Calculated properties

MACE-MPA-0 (machine-learned potential) run on WMoSi4 [Cmmm], (010) surface, 11.7 Å film finished: surface energy = 2.25 J/m²
r²SCAN run on monoclinic In4P2AsSb(010) surface [Cm], 8.7 Å thick film (remark: doubtful: it includes the strain energy of another functional's geometry) finished: surface energy = 0.55 J/m²
PBEsol run on SnO2 [Pbca], (010) surface, 4.8 Å film finished: surface energy = 1.12 J/m²
r²SCAN+rVV10 run on hexagonal CaFCl(11-20) surface [P6_3/mmc], 5.9 Å thick film finished: surface energy = 0.79 J/m²
vdW-DF2 run on orthorhombic CoP(100) surface [Pnma], 10.0 Å thick film finished: surface energy = 1.55 J/m²
PET-MAD-S 1.6 (machine-learned potential) run on TiVCo2Si2 [Pmn21], (100) surface, 5.4 Å film finished: surface energy = 2.91 J/m²
PBE run on Sr2CuO2Br2 [I4/mmm], (100) surface, 8.0 Å film finished: surface energy = 0.74 J/m²
PBEsol run on tetragonal NiCuSrAs2(100) surface [I-4m2], 4.1 Å thick film finished: surface energy = 0.87 J/m²
MACE-MPA-0 (machine-learned potential) run on stishovite (SiO2), (100) slab, 8.5 Å thick film finished: surface energy = 0.98 J/m² [expt.: SiO2 (amorphous): mean surface energy 0.27 J/m² (surface enthalpy)]
LDA run on L12 FePd3(111) surface, 11.0 Å thick film (remark: doubtful: it includes the strain energy of another functional's geometry) finished: surface energy = 2.00 J/m²
AM05 run on trigonal In2AsSb(11-20) surface [P3m1], 8.9 Å thick film (remark: doubtful: it includes the strain energy of another functional's geometry) finished: surface energy = 0.31 J/m²
rigid-ion Morse (force field) run on MgZnO2 [Cmmm], (010) surface, 3.9 Å film finished: surface energy = 3.03 J/m²
PBEsol run on L10 NiFe [P4/mmm], (110) surface, 3.5 Å film finished: surface energy = 2.68 J/m²
SevenNet-l3i5 (machine-learned potential) run on WSiC2 [P63mc], (11-20) surface, 4.7 Å film finished: surface energy = 2.71 J/m²
SevenNet-0 (machine-learned potential) run on B2 RhFe(110) surface, 12.6 Å thick film finished: surface energy = 1.42 J/m²
PBE run on trigonal HgCdSe2(11-20) surface [P3m1], 4.3 Å thick film (remark: doubtful: it includes the strain energy of another functional's geometry) finished: surface energy = 0.13 J/m²
PBEsol run on trigonal HfCu2P2(0001) surface [P-3m1], 18.2 Å thick film finished: surface energy = 0.76 J/m²
r²SCAN+D3(BJ)-ATM run on tetragonal Na2KAsO4(100) surface [I-42m], 8.6 Å thick film (remark: doubtful: it includes the strain energy of another functional's geometry) finished: surface energy = 0.73 J/m²
LDA run on rocksalt YN(110) surface [Fm-3m], 8.7 Å thick film (remark: doubtful: it includes the strain energy of another functional's geometry) finished: surface energy = 2.66 J/m²
LDA run on orthorhombic Al4TaTi(010) surface [Amm2], 7.7 Å thick film finished: surface energy = 2.02 J/m²
SevenNet-l3i5 (machine-learned potential) run on CrMnAs2 [Pmc21], (010) surface, 18.2 Å film finished: surface energy = 1.63 J/m²
PBE run on orthorhombic W2VSi6(001) surface [Immm], 19.0 Å thick film (remark: doubtful: it includes the strain energy of another functional's geometry) finished: surface energy = 2.78 J/m²
PBEsol run on L10 FePt [P4/mmm], (110) surface, 7.6 Å film finished: surface energy = 2.60 J/m²
PBE run on monoclinic Cd5S3Se2(010) surface [Cm], 6.4 Å thick film finished: surface energy = 0.34 J/m²